formula & symmetry & case & theory & remark & surface energy [J/m²] \\
\hline
Na$_3$Li$_2$Cu$_5$O$_6$F$_2$(001) slab & P2$_1$/m, monoclinic & - & r2SCAN & - & 0.27 \\
Ni2Al5Ge & P21/m & (011) surface, no spin & r2SCAN & - & 1.17 \\
Pt$_2$AsP$_3$(110) slab & Pm, monoclinic & - & r²SCAN+rVV10 & - & 1.43 \\
InSeS(111) slab & P2$_1$/c, monoclinic & - & r²SCAN+rVV10 & perhaps lowered by a distortion & 0.42 \\